Within r2SCAN, cubic La<sub>3</sub>FeSn (space group Pm-3m) is found to have an enthalpy of formation of -0.3 eV per atom. Within r2SCAN, cubic Rb<sub>2</sub>CaNpO<sub>6</sub> (space group Fm-3m) is found to have an enthalpy of formation of -2.5 eV per atom. tetragonal Sc<sub>2</sub>IrCu (space group P4/mmm) was studied in r2SCAN, where its enthalpy of formation equals -0.7 eV per atom. orthorhombic Y<sub>2</sub>RhZn (space group Amm2) was studied in r2SCAN, where its enthalpy of formation equals -0.6 eV per atom. Within r2SCAN, Ag3O (space group P21/m) is found to have an enthalpy of formation of -0.1 eV per atom. Within r2SCAN+rVV10, rhombohedral SbAs<sub>2</sub>P (space group R3m) is found to have an enthalpy of formation of 0.1 eV per atom. triclinic Cu<sub>2</sub>Ti<sub>3</sub>V(PO<sub>4</sub>)<sub>6</sub> (space group P1) was studied in r2SCAN+U, where its enthalpy of formation equals -2.5 eV per atom. trigonal Zr<sub>2</sub>NH<sub>2</sub> (space group P-3m1) was studied in r2SCAN, where its enthalpy of formation equals -1.2 eV per atom. Within r2SCAN, Ba2Pd6SiAs (space group R-3m) is found to have an enthalpy of formation of -0.7 eV per atom. Within r2SCAN, monoclinic Sr<sub>2</sub>Ag<sub>2</sub>In<sub>3</sub> (space group C2/m) is found to have an enthalpy of formation of -0.4 eV per atom. Within r2SCAN, monoclinic Ca2CuO6Te (space group P21/c, monoclinic) is found to have an enthalpy of formation of -2.0 eV per atom. Within r2SCAN+U+rVV10, rhombohedral Cs<sub>2</sub>RbMn<sub>3</sub>Cl<sub>9</sub> (space group R-3m) is found to have an enthalpy of formation of -2.0 eV per atom. LaNi2Zn4 (space group P42/mnm) was studied in r2SCAN, where its enthalpy of formation equals -0.3 eV per atom. tetragonal CsAuS<sub>2</sub> (space group P4/mbm) was studied in r2SCAN+rVV10, where its enthalpy of formation equals -0.7 eV per atom. triclinic C<sub>10</sub>H<sub>11</sub>ClCuN<sub>4</sub>O (space group P-1) was studied in r2SCAN+rVV10, where its enthalpy of formation equals -0.1 eV per atom. rhombohedral Y<sub>8</sub>Ge<sub>3</sub>TeSe<sub>4</sub> (space group R-3m) was studied in r2SCAN+rVV10, where its enthalpy of formation equals -1.7 eV per atom. orthorhombic SrPdZn<sub>2</sub>In (space group Imm2) was studied in r2SCAN, where its enthalpy of formation equals -0.5 eV per atom. Within r2SCAN, NbW6Mo3 (space group P21/m) is found to have an enthalpy of formation of 0.0 eV per atom. orthorhombic Sr<sub>2</sub>PdAuIn<sub>4</sub> (space group Amm2) was studied in r2SCAN, where its enthalpy of formation equals -0.7 eV per atom. Within r2SCAN, Ce6PuMg2 (space group C2/m) is found to have an enthalpy of formation of -0.1 eV per atom. CaMg9Ga3 (space group C2/m) was studied in r2SCAN, where its enthalpy of formation equals -0.1 eV per atom. Ti4AlBi2 (space group I4/mcm) was studied in r2SCAN, where its enthalpy of formation equals -0.3 eV per atom. trigonal CeCl6LiSr (space group P-31c, trigonal) was studied in r2SCAN+U, where its enthalpy of formation equals -2.6 eV per atom. monoclinic Hg<sub>7</sub>P<sub>6</sub>Br<sub>4</sub> (space group P2<sub>1</sub>/c) was studied in r2SCAN, where its enthalpy of formation equals -0.3 eV per atom. Cu3(CO3)2(OH)2 (space group P21/c) was studied in r2SCAN+U, where its enthalpy of formation equals -1.2 eV per atom. As measured, Cu3(CO3)2(OH)2 (P21/c) has a formation enthalpy of -1632 kJ/mol (azurite, 298 K). Mg2Pt6B (space group P4/mmm) was studied in r2SCAN, where its enthalpy of formation equals -0.6 eV per atom. Within r2SCAN+rVV10, B2O3 (space group R-3c) is found to have an enthalpy of formation of -2.5 eV per atom. As measured, B2O3 (hexagonal, P3121) has a formation enthalpy of -1273.5 kJ/mol, or -2.6398 eV/atom (298 K). orthorhombic FeBr<sub>2</sub> (space group Ibam) was studied in r2SCAN+U+rVV10, where its enthalpy of formation equals -0.7 eV per atom. In experiments on FeBr2 (P-3m1), the formation enthalpy is -249.8 kJ/mol, or -0.863 eV/atom (298 K). tetragonal Pd<sub>6</sub>Pt<sub>2</sub>Al (space group P4<sub>2</sub>/mnm) was studied in r2SCAN, where its enthalpy of formation equals -0.3 eV per atom. orthorhombic Ta<sub>5</sub>Ru<sub>6</sub>Pt (space group Immm) was studied in r2SCAN, where its enthalpy of formation equals -0.4 eV per atom. Within r2SCAN, BaPt2As2 (space group P21/m) is found to have an enthalpy of formation of -0.9 eV per atom. orthorhombic Y<sub>6</sub>Ga<sub>2</sub>Bi (space group Immm) was studied in r2SCAN, where its enthalpy of formation equals -0.6 eV per atom.